Calculated properties

| formula | space group | system | theory | remark | result |
|---|---|---|---|---|---|
| a-InGaZnO (In:Ga:Zn = 1:3:6) | - | Ga atom (neighbours O at 1.80, 1.82, 1.85 and 1.90 Å; nearest metal Zn at 3.13 Å; 6.89 Å from the defect) at an O vacancy holding one H (charge 0; as H on metal; the missing O was bonded to 4 Zn; nearest metals Zn at 1.8 Å, Zn at 2.2 Å, Zn at 2.8 Å, Zn at 2.9 Å and In at 3.4 Å) | HSE06 on r2SCAN geometries | a learned potential made the glass; it may ionize in a larger cell; this form is never the stable one in HSE06 | s-projected atomic spin population (PAW sphere) 0.007 electrons; p-orbital spin population in the atom's PAW sphere 0.007 electrons; d-orbital spin population in the atom's PAW sphere 0.001 electrons |
| a-InGaZnO (In:Ga:Zn = 2:1:3) | - | Ga atom (bonded to 4 O; to 5 O without the defect; 3.48 Å from the defect) at an O vacancy holding one H (charge -1; as H on metal; the missing O was bonded to 3 In and 1 Zn; nearest metals In at 2.0 Å, In at 2.1 Å, Zn at 2.4 Å, Zn at 3.2 Å and Zn at 3.2 Å) | LAK on r2SCAN geometries | such values missed their lab check; a learned potential made the glass; it may ionize in a larger cell; metals trap two of the electrons, and in HSE06 such forms are almost never as stable as charge +1; includes a lasting rearrangement of the glass | C_Q (e²qQ/h) of ⁷¹Ga 20.2 MHz |
| clean rhenium (0001) surface | - | ordered monolayer of the thiol C4H10S (R-SH → RS* + ½ H2, R = butyl), coverage 5.08 molecules nm⁻², 1 per surface cell | optB88-vdW on rev-vdW-DF2 geometries | not checked against measurements | energy of reaction per attached molecule starting from the unfunctionalised substrate and the gas (negative if downhill) -2.26 eV |
| reaction Ru(EtCp)(dmpd)* → Ru(CH3C(CH2)CHC(CH2)CH2)(EtCp)* + H* on Ru(10-15) precovered with 5.9 NH per nm² | - | 1.69 nm² cell, dmpd: 2,4-dimethylpentadienyl | harmonic transition-state theory on RPBE//rev-vdW-DF2 | the layer rearranges into a higher form than its reference, and a lower one may exist; the barrier may be far too high, as the path may not begin at the reactant's lowest pose; the search may have missed a lower arrangement of the layer; may be too fast, as any rise to the separated fragments isn't counted; the reactant is unbound in this method, so this means little | log₁₀ of the forward rate constant k_f (s⁻¹) at 200 °C -7.1; log₁₀ of the forward rate constant k_f (s⁻¹) at 300 °C -3.7; log₁₀ of the forward rate constant k_f (s⁻¹) at 400 °C -1.2 |
| decomposition of Si3H8* to SiH3SiH2SiH2* + H* over silicon-terminated tetragonal MoSi2(112) with preadsorbed iodine (5.6 atoms/nm²) | - | 1.24 nm² surface supercell | optB88-vdW//rev-vdW-DF2 | not checked against measurements; the surface itself rearranges; the layer rearranges into a higher form than its reference, and a lower one may exist; the search may have missed a lower arrangement of the layer | reaction energy relative to isolated adsorbed species, without coadsorbate interactions 0.10 eV |
| In-Ga-O in the amorphous phase (In:Ga at. ratio 1:2) | - | O atom (neighbours Ga at 1.82 Å (which has 4 O), Ga at 1.85 Å (4 O), In at 2.16 Å (6 O); 3.89 Å from the defect) at an O vacancy (charge +2; the missing O was bonded to 1 In and 2 Ga; nearest metals Ga at 2.1 Å, Ga at 2.2 Å, In at 2.9 Å, In at 3.3 Å and Ga at 3.4 Å) | r2SCAN ΔSCF | not checked against measurements; a learned potential made the glass; without the cell's charged background, about 0.2 eV higher per unit of positive charge | O 1s binding energy relative to the average for oxygen in the defect-free film 0.53 eV |
| zinc-blende InP | - | manganese substitutional on indium, charge -1, spin 5/2, about Td symmetry, nucleus: Mn with 4 P at 2.48 Å, part of the defect and with the most spin | PBEsol on HSE06 geometries | not checked against measurements | manganese-55 quadrupolar coupling constant 0.00 MHz |
| amorphous Si2N2O with 1.7 NH2, 3.4 OH and 3.4 NH per nm² | - | etch step (*N)(*O)2Si(NH2) + HF(g) + NH3(g) → (*O)2SiF(NH2) + *NH + NH3(g) (HF breaking the Si-N back bond, with NH3 as the proton's relay), at the Si that starts bonded to O at 1.63, O at 1.64, N at 1.71 and N at 1.72 Å, whose 1.72 Å bond breaks, 1.18 nm² cell | transition-state theory on HSE06-D3(BJ)//r2SCAN+rVV10 | r2SCAN+rVV10 missed its lab check on barriers; a higher saddle may lie on the way; a proton is already shared or passed in the adsorbed state; its edge-sharing tetrahedra may be unusually reactive; one patch of a glass that a learned potential made; one site of one small amorphous model; other bonds change too; the surface is metastable, as it has a lower form | log₁₀[k(25 °C)/s⁻¹] for reaction from the adsorbed complex -9.2; log₁₀[k(250 °C)/s⁻¹] for reaction from the adsorbed complex 0.5; log₁₀[k(600 °C)/s⁻¹] for reaction from the adsorbed complex 5.8 |
| amorphous In-Ga-Zn oxide (In:Ga:Zn = 1:1:4) | - | O atom (bonded to 1 In and 3 Zn; 3.90 Å from the defect) at an O vacancy with one H 3.6 Å away (charge -1; as H on metal; the missing O was bonded to 2 In and 2 Zn; the metals nearest to the vacant site are In at 1.8 Å, In at 2.1 Å, Zn at 2.3 Å, Zn at 2.4 Å and In at 3.5 Å) | LAK on r2SCAN geometries | such values missed their lab check; a learned potential made the glass; it may ionize in a larger cell; metals trap two of the electrons, and in HSE06 such forms are almost never as stable as charge +1 | electric quadrupole coupling constant C_Q of the O-17 nucleus 2.15 MHz |
| Cl diffusion along the coincidence interface of Mo(110) with bcc Ta(110) | - | 9:8 lattice match, 19.5° rotation, strains of 1.1% and 1.1% in Ta | RPBE | the same calculation in r2SCAN missed its lab check; an idealized interface; metastable, as the host can rebuild around the defect; the defect probably lies lower away from the interface; an atom of the conductor has entered the other material | energy penalty for Cl as an interstitial or interstitialcy relative to its most stable state there 3.15 eV |
| monoclinic HfO2 | P2_1/c | carbon substitutional on oxygen complexed with a niobium substitutional on hafnium, charge 0, spin 1/2, on the O site with 4 Hf at a mean 2.20 Å, about C1 symmetry, nucleus: O with 3 Hf at 2.12 to 2.26 Å and 1 Nb at 2.30 Å, 2.61 Å from the atom with the most spin | r2SCAN on HSE06 geometries | this charge is never the stable one; in a test radical the isotropic part was over 25% off the all-electron value | a_iso(¹⁷O) -17.6 MHz; ¹⁷O dipolar hyperfine coupling T (A∥ = a_iso + 2T) -5.17 MHz |
| antiferrodistortive O3SrTi | - | technetium substitutional on titanium, spin magnetic moments of 2 and 3 μB in charge states +1 and 0, respectively | HISS | depends on the cell's size; may include a distortion of the host itself; such barriers missed their lab check, and real ones can be far lower | classical activation energy for electron capture at charge +1, from the CC diagram 0.31 eV; Marcus electron-capture barrier, q = +1 0.32 eV; Marcus barrier for valence-band hole capture by the 0 charge state 0.13 eV |
| zinc-blende AsGa | - | platinum substitutional on gallium, charge -2, spin 1/2, about Cs symmetry, nucleus: As with 1 Pt at 2.42 Å and 3 Ga at 2.43 to 2.44 Å, 2.42 Å from the atom with the most spin | HSE06 hybrid DFT | the isotropic part lacks core polarization; in a test radical the isotropic part was over 25% off the all-electron value | Fermi contact hyperfine constant of ⁷⁵As 457 MHz; axial component T of the As-75 hyperfine tensor (A∥ = a_iso + 2T) 45.0 MHz |
| CH4 adsorbed on GaN(10-10), with one NH2 on each top Ga and one H on each top N | - | coverage 1.01 per nm², intact | r2SCAN+rVV10 | - | closest nonbonded H···H contact between adsorbate and surface 2.44 Å; largest C-H bond length change upon adsorption 0.003 Å |
| Ni(acac)2 adsorbed on Al/Ni-terminated NiAl(110) precovered with 11.0 H per nm² | - | 1.64 nm² cell, acac: acetylacetonate | r2SCAN+rVV10//rev-vdW-DF2 | the same calculation in rev-vdW-DF2 missed its lab check on clean surfaces | binding energy to the surface (negative if bound) -2.14 eV; adsorption energy relative to that on the clean surface (positive = destabilized) 0.21 eV |
| polar orthorhombic (Pca21) HfO2 with Sc on 3.12% of the cation sites and V on 3.12% of the cation sites | - | cell and ions relaxed to zero stress, single Hf30ScVO64 SQS cell, single-domain state, 1 along the long axis, 3 along P measured from the fluorite phase | r2SCAN+rVV10 | not checked against measurements | e33 -1.56 C/m²; e31 -2.35 C/m²; e32 -1.78 C/m²; e15 -0.39 C/m²; e24 0.60 C/m² |
| the aqueous cleavage of the In-N bond of InCl2(H2O)-NHIn(OH)2(H2O) (a cluster model of InN) by water | - | 3 further explicit waters, in pure water, hydrolysis | LC-ωPBE-D3(BJ)/SMD//B3LYP-D4 | this method missed its lab check; the change with temperature is unreliable; the metal has fewer neighbors than in many solids, so may react far more easily than its film; the metal may hold too few waters; ωB97M-V's barriers on metals are below measured ones; forms with a further bridge, which can be much lower, were left out | base-10 logarithm of the per-bond Eyring rate (s⁻¹) in neat water at 80 °C 3.4; base-10 logarithm of the per-bond Eyring rate (s⁻¹) in neat water at 160 °C 5.1 |
| interstitial Rh in amorphous Ga2O3 | - | q = 0, average of the lowest-energy sites of the cells | PBEsol on r2SCAN geometries | not checked against measurements; a learned potential made the glass; charge or spin leaves the guest in some cells; this method may prefer other sites | E_sol (ref. bulk Rh) 1.92 eV; solution energy relative to a free Rh atom -4.76 eV |
| hydroxylated hexagonal La2O3(0001) (10.0 OH/nm²) | - | C atom (in C2H5Zn; bonded to 2 H, C and Zn) of the adsorbed product of the step O-H* + ZnEt2 → O-ZnEt* + C2H6, coverage 0.83 × 10¹⁴ cm⁻² | r2SCAN ΔSCF on r2SCAN+rVV10 geometries | not checked against measurements; one of several forms of this termination; the surface is metastable, as it has a lower form; the product may have lower forms; a little less sure, as it converged slowly | C 1s CLS relative to C bonded to 2 H, C and Zn in gas-phase DEZ -2.00 eV; final-state (screening) part of the C 1s shift (relative to C bonded to 2 H, C and Zn in gaseous ZnEt2) -0.88 eV |
| HfO2/SiO2/Si(001) | - | O atom (bonded to 1 Si at 1.62 Å and 1 Al at 1.70 Å with an angle of 136°; bonded to the added Al; at the Si/SiO2 interface at the channel's upper face) at a Si dangling bond (backed by two Si and one O) with Al in place of the Si (charge 0; 0.7 Å into the Si from the Si/SiO2 interface at the channel's upper face) in a stack | PBEsol ΔSCF on HSE06 geometries | atoms' shifts narrowly missed their lab check; one small model of the interface | O 1s core-level shift (CLS) referenced to the mean binding energy within the a-SiO2 on the channel's upper side in the absence of the defect -1.60 eV; initial-state component of the O 1s BE shift with respect to the mean line in the undefected amorphous SiO2 on the channel's upper face -0.53 eV; final-state part of the O 1s CLS referenced to the defect-free amorphous SiO2 mean line on the channel's upper face -1.07 eV |
| Si(111):Cl with a single Cl on every topmost Si atom | - | reacted CF2 (turned into CClF2 (with Cl from the slab, on Si)), coverage 0.87 × 10¹⁴ cm⁻² | r2SCAN on r2SCAN+rVV10 geometries | other products may be lower | adsorbate-induced VL shift vs. the surface before adsorption 0.04 eV |
| a-InGaZnO (In:Ga:Zn = 1:2:1) | - | Ga atom (bonded to 5 O; 3.90 Å from the defect) at an O vacancy (charge +2; the missing O was bonded to 1 In and 3 Ga; nearest metals In at 2.0 Å, Ga at 2.3 Å, Ga at 2.3 Å, Ga at 2.6 Å and Ga at 3.4 Å) | r2SCAN meta-GGA | such values missed their lab check; a learned potential made the glass; includes a lasting rearrangement of the glass | C_Q (e²qQ/h) of ⁷¹Ga 12.6 MHz; asymmetry parameter of the nuclear quadrupole interaction 0.88 |
| H absorbed interstitially just under the (111) surface of Pt | - | weakest-bound H at 10.6 atoms/nm² (5/cell), most stable site at 2.15–4.3 Å depth, others still adsorbed | rev-vdW-DF2 | - | signed vertical distance of H above the clean slab's top atoms -2.84 Å; H–Pt NN distance 1.81 Å; shortest distance from this hydrogen atom to another hydrogen atom of the layer 3.86 Å; Bader effective charge of H -0.01 e |
| a shorted capacitor of wurtzite Al0.67Sc0.33N (0001) on Pt(111) and under Nb-ended NbN(111) | - | 8 cation planes thick, ordered alloy with zigzag chains of the rarer cation, fcc Pt and rock-salt NbN strained to fit the film, abrupt single-domain model, polarized away from the top interface | RPBE on r2SCAN+rVV10 geometries | not checked against measurements; the top electrode is strained by up to 5.0% | E_⊥ in the film (normal to the film plane, negative if opposing P) 5.2 MV/cm |
| monolayer of SnS-type SnGeS2 with Ge and S in the top sublayer and Sn and S in the bottom sublayer, containing an uncharged 180° domain wall | - | 6-cell periodic supercell containing two walls, started on an upper-metal row | DFT (PBEsol) | not checked against measurements; the wall may be at a saddle, and functionals differ widely | wall line energy γ_DW (negative values indicate a preference for stripes) 44.59 meV/Å; maximum polar displacement between domain walls normalized to the single-domain value 0.97 |
| elementary step SiCl2F2* → SiCl2F* + F* on RuSi(110) (CsCl structure, Ru/Si termination) precovered with 12.3 F nm⁻² | - | 0.97 nm² surface supercell | RPBE//rev-vdW-DF2 | the layer has a lower arrangement that the search missed; the surface itself rearranges; counts from the reactant's rearranged layer; may include a further rebuilding of the surface; only an estimate, as no saddle converged | TS energy vs. gas-phase reactant 3.62 eV; coverage-induced shift of the transition-state energy from its clean-surface value, both relative to the gas phase 2.14 eV |
| beta-Ga2O3 | C2/m | calcium substitutional on gallium, at the Ga site with 6 O neighbors (average distance 2.00 Å), spin moment 1 μB in the 0 charge state and 0 μB in the -1 charge state | DD-r2SCAN | the host also self-traps holes; such values missed their lab check | vertical photoluminescence energy for hole capture at charge -1 0.35 eV; vertical photoionization energy for hole emission from charge state 0 3.01 eV |
| Mo | Im-3m | ordered alloy with Rh substituting for 1 of 16 Mo atoms, charge-neutral Mo15Rh cell with Pm-3m symmetry, uniaxial tensile loading along [100], all other stress components relaxed to zero | DFT (PBEsol) | not checked against measurements; earlier instabilities weren't tested | ideal tensile strength σ_ideal at the first Cauchy stress maximum 23.5 GPa; critical engineering strain ε_c at peak tensile stress 11.2 %; change in ideal tensile strength relative to the pure host -22.1 % |
| reaction AlCpI2* → AlCpI* + I* on Al/Co-terminated CoAl(110) | - | - | harmonic transition-state theory on rev-vdW-DF2 | this method missed its lab check on barriers; an adsorbate's ring lies on the surface, and has nearly left its metal; close to its periodic image, so may depend on the cell's size | log₁₀(k_−1/s⁻¹), reverse step, per site with θ = 1 for each reacting adsorbate, T = 300 °C 8.5 |
| elementary step Al(CH3)I* → AlI* + CH3* on the Al-terminated D0₂₃-ZrAl3(110) slab | - | - | RPBE//rev-vdW-DF2 | - | forward barrier E_a,fwd, referenced to the adsorbed reactant 0.39 eV |
| hexafluoroacetylacetone (enol) adsorbed on fluorinated bixbyite Y2O3(111), with 3.1 bridging F per nm² | - | adsorbed without dissociation, 0.52/nm² | r2SCAN+rVV10 | at best metastable, as a reacted form is lower in r2SCAN+rVV10 | Q_Bader(adsorbate), net -0.37 e; vacuum level shift ΔE_vac due to adsorption 0.42 eV |
| aqueous [Pb(C2H3O2)(OH)(H2O)] | - | roughly seesaw, singlet, ligand bound by 2 carboxyl O; ligand, in any protonation state: acetate | ωB97M-V/SMD//B3LYP-D4 with no outer waters | - | IAO charge on Pb 1.25 e; q(CH3COO), IAO -0.69 e; IAO-derived charge of the aquo ligand 0.10 e; partial charge on the hydroxide ligand from intrinsic atomic orbital analysis -0.66 e; IAO partial charge of the most positively charged hydrogen atom 0.423 e |